Computed values

gaseous MoCp2(OMe)2⁺ (doublet, cation of: bis(cyclopentadienyl)dimethoxomolybdenum) was studied in ωB97X-D3(BJ), where its largest Cp(centroid)–Mo–O angle equals 108 degrees and its angle O-Mo-O equals 84 degrees.